Computed values

ordered W₀.₇₅Mo₀.₂₅S₁.₇₅Se₀.₂₅ [P3m1, #156], ε_biax = +1% in the (0001) plane; PBE+D3(BJ); lowest zone-centre optic mode frequency (negative when imaginary): 19.21 cm⁻¹
MgO [P42/mnm], on the lattice of ZnO; DFT-PBEsol; lowest zone-centre optic mode frequency (negative when imaginary): 102.1 cm⁻¹
Ga₂AlNSb₂ [P3m1, #156]; PET-OMat-S (machine-learned potential); lowest zone-centre optic mode frequency (negative when imaginary): 20.55 cm⁻¹
KSn₂Cl₅ [I4/mcm, #140], external pressure of 1 GPa; DFT-r2SCAN; lowest zone-centre optic mode frequency (negative when imaginary): 28.66 cm⁻¹; mean high-frequency relative permittivity: 4.072; mean long-wavelength refractive index: 2.018; optical anisotropy Δn (n_e − n_o): -0.264
BaPbGe2O6 [P4/mmm]; SevenNet-0 (machine-learned potential); lowest zone-centre optic mode frequency (negative when imaginary): -49.32 cm⁻¹
In2GaAlS6 [R3]; SevenNet-l3i5 (machine-learned potential); lowest zone-centre optic mode frequency (negative when imaginary): 63.93 cm⁻¹
ZnSnF6 [Pm]; PBE+D3(BJ); lowest zone-centre optic mode frequency (negative when imaginary): 49.47 cm⁻¹
Lu2ScIn9 [P-3m1]; PET-OMAD-S (machine-learned potential); lowest zone-centre optic mode frequency (negative when imaginary): 36.58 cm⁻¹